First-principles data

Formula	Space group	Method	Remark	Result
MnPd14In intermetallic	P4/mmm	r2SCAN	-	closest Mn–Pd contact distance 2.76 Å; closest Pd–Pd contact distance 2.76 Å; closest Pd–In contact distance 2.78 Å
ordered Sr0.5Ca0.5AgCl3	R3	r2SCAN+rVV10	-	average Bader volume of Ag 19.8 Å^3; average Bader volume of Sr 18.8 Å^3; average Bader volume of Ca 13.2 Å^3; average Bader volume of Cl 31.5 Å^3
titanium gallium silicide Ti2GaSi	P21/m	r2SCAN	-	volume 15.6 Å³ per atom
MgAu8Zn2 intermetallic	C2/m	r2SCAN	-	average interband dielectric loss factor ε″ over the 800–2500 nm band 51
Pd6CuIn5 intermetallic	Immm	r2SCAN	-	real part of the dielectric function at 633 nm -6.2; Im(ε) at 633 nm 5.1
titanium platinum silicide Ti2PtSi2	C2/m	r2SCAN	-	N(E_F) 0.58 per eV per atom
awaruite (FeNi3)	-	r2SCAN	-	reflectivity at 450 nm 65 %; reflectivity at 550 nm 67 %; reflectivity at 633 nm 70 %; reflectivity at 650 nm 70 %
Sr2MnPt7P3	I-4m2	r2SCAN	metallic, and in good metals electrons carry most of the heat	B/G 2.66; v_l 4.33 km/s; transverse sound velocity 2.16 km/s; v_m 2.43 km/s; θ_D 279 K; minimum lattice thermal conductivity κ_min 0.72 W m-1 K-1
CaMgAl intermetallic	Amm2	r2SCAN	-	bare plasma frequency ω_pl 3.58 eV; v_F,rms 4.98 ×10⁵ m/s; ρλ 20.7 ×10⁻¹⁶ Ω m²; minimum plasma frequency 2.70 eV; maximum plasma energy ħω_p 4.14 eV; ρ_0λ along the best axis 16.5 ×10⁻¹⁶ Ω m²
yttrium iridium copper silicide YIrCuSi2	I-4m2	r2SCAN	-	Fermi-level DOS projected onto Y 4d orbitals (per eV per Y atom) 0.71; Fermi-level DOS projected onto Ir 5d orbitals (per eV per Ir atom) 0.76; Fermi-level DOS projected onto Cu 3d orbitals (per eV per Cu atom) 0.19; Fermi-level DOS projected onto Si 3p orbitals (per eV per Si atom) 0.34
radium americium sulfide Ra2AmS6	P42/nmc	r2SCAN+rVV10	-	number of electrons in occupied 6d states per Am atom 2.3; number of electrons in occupied 5f states per Am atom 6.3; normalized first moment of the occupied Am 5f projected density of states about the VBM -1.19 eV; number of electrons in occupied 3p states per S atom 4.7; normalized first moment of the occupied S 3p projected density of states about the VBM -2.53 eV
Sc2RuRh	Fm-3m	r2SCAN	-	bulk modulus B 153 GPa
Ca2Pt9Ga6 intermetallic	P6/mmm	r2SCAN	-	average Bader volume of Ca 14.0 Å^3; average Bader volume of Pt 23.4 Å^3; average Bader volume of Ga 13.1 Å^3
calcium bismuth oxide CaBi2O4	Cm	r2SCAN shifted to the HSE06 gap	-	refractive index extrapolated to infinite wavelength 2.28; high-frequency dielectric constant 5.20; n at 589 nm 2.41; static electronic birefringence 0.053; birefringence (λ = 589 nm) 0.076; Abbe value 12
BaNi3	P63/mmc	r2SCAN	-	unscreened Drude plasma energy 4.27 eV; smallest principal Drude plasma energy ħω_p 1.28 eV; lowest plasmon energy ħω_pl 6.89 eV; Q_LSP (−ε′/ε″) at 633 nm 0.01; solar absorptivity of the opaque material 42 %; VLT (10 nm film) 32 %
zinc palladium oxide Zn2PdO4	Imma	r2SCAN	-	B/G 2.93; v_l 6.14 km/s; transverse sound velocity 2.97 km/s; v_m 3.34 km/s; θ_D 447 K; minimum lattice thermal conductivity κ_min 1.4 W m-1 K-1
MgFeAlO4	P4122	r2SCAN+U	-	zz component of the Al electric-field-gradient tensor in its principal axis system 0.22 ×10²¹ V/m²; Al quadrupolar asymmetry parameter η_Q 0.16; magnitude of e²qQ/h at the Al site 0.763 MHz; highest zero-field quadrupole resonance frequency of the Al nuclei 0.228 MHz
thiospinel Lu2FeS4	-	r2SCAN	-	electron DOS mass m_de 1.3 mₑ; effective density of states at the conduction band edge at 300 K 3.7e+19 cm⁻³; energy offset of the next same-spin conduction band 0.12 eV; effective mass of a hole (m*_h) 2.3 mₑ; m_dh* 2.2 mₑ; effective valence band density of states (300 K) 7.9e+19 cm⁻³
NaLi2SbBr6	R3	r2SCAN+rVV10 shifted to the HSE06 gap	-	refractive index extrapolated to infinite wavelength 2.09; high-frequency dielectric constant 4.35; n at 589 nm 2.20; static electronic birefringence 0.028; birefringence (λ = 589 nm) 0.036; Abbe value 12
lanthanum copper tin sulfide LaCuSnS3	Pnma	r2SCAN	-	number of electrons in occupied 5d states per La atom 1.8; number of electrons in occupied 4f states per La atom 0.2; normalized first moment of the occupied La 4f projected density of states about the VBM -1.88 eV; number of electrons in occupied 3d states per Cu atom 9.7; normalized first moment of the occupied Cu 3d projected density of states about the VBM -1.91 eV; number of electrons in occupied 5s states per Sn atom 1.9
Ni5Pt7 intermetallic	C2/m	r2SCAN	-	ρλ product along the least favorable axis 11.8 ×10⁻¹⁶ Ω m²; charge-current spin polarization P_j 32 %
C16H16ClNO3S	P21	r2SCAN+rVV10	-	zz component of the N electric-field-gradient tensor in its principal axis system -11.7 ×10²¹ V/m²; N quadrupolar asymmetry parameter η_Q 0.11; magnitude of e²qQ/h at the N site 5.76 MHz; highest zero-field quadrupole resonance frequency of the N nuclei 4.47 MHz; zz component of the S electric-field-gradient tensor in its principal axis system -18.6 ×10²¹ V/m²; S quadrupolar asymmetry parameter η_Q 0.83
lithium silver platinum fluoride Li2AgPtF8	Cmmm	r2SCAN shifted to the HSE06 gap	-	refractive index along the a axis at 589 nm 2.12; n (E ∥ b, λ = 589 nm) 1.61; RI at 589 nm (along c) 1.83
cesium tantalum oxide Cs8Ta6O19	I4/m	r2SCAN shifted to the HSE06 gap	-	refractive index extrapolated to infinite wavelength 1.80; high-frequency dielectric constant 3.23; n at 589 nm 1.83; static electronic birefringence 0.000; birefringence (λ = 589 nm) 0.000; Abbe value 38
Co3IrSb12	R-3	r2SCAN	-	formation enthalpy -0.20 eV/atom
CaIrSiN	P4/nmm	HSE06	-	calculated band gap 0.00 eV
RbMgAcCl6	P-31c	r2SCAN+rVV10	-	zz component of the Rb electric-field-gradient tensor in its principal axis system -0.079 ×10²¹ V/m²; Rb quadrupolar asymmetry parameter η_Q 0.00; magnitude of e²qQ/h at the Rb site 0.254 MHz; highest zero-field quadrupole resonance frequency of the Rb nuclei 0.127 MHz; zz component of the Mg electric-field-gradient tensor in its principal axis system -0.122 ×10²¹ V/m²; Mg quadrupolar asymmetry parameter η_Q 0.00
barium lanthanum sulfide BaLaS2	P63/mmc	HSE06	-	calculated band gap 0.00 eV
Mg6AgGa2 intermetallic	C2/m	r2SCAN	-	formation enthalpy -0.08 eV/atom
barium copper bromide BaCuBr3	P21/c	r2SCAN+rVV10	-	number of electrons in occupied 5p states per Ba atom 6.0; normalized first moment of the occupied Ba 5p projected density of states about the VBM -12.84 eV; number of electrons in occupied 3d states per Cu atom 9.8; normalized first moment of the occupied Cu 3d projected density of states about the VBM -0.95 eV; number of electrons in occupied 4p states per Br atom 5.7; normalized first moment of the occupied Br 4p projected density of states about the VBM -3.10 eV
sodium lanthanum tungsten oxide Na5LaW4O16	I41/a	r2SCAN shifted to the HSE06 gap	-	photon energy at which the direct absorption coefficient reaches 1 μm⁻¹ 6.46 eV; calculated absorption onset relative to the band gap 0.09 eV; photon energy at which the direct absorption coefficient reaches 10 μm⁻¹ 6.53 eV; coefficient of direct absorption for 589 nm light 0.00 per μm; ideal solar cell efficiency η (thickness L = 0.5 μm, direct absorption) 0.0 %
HfPSe	Immm	r2SCAN	-	second-order elastic constant C44 75.6 GPa; second-order elastic constant C55 90.3 GPa; second-order elastic constant C66 63.4 GPa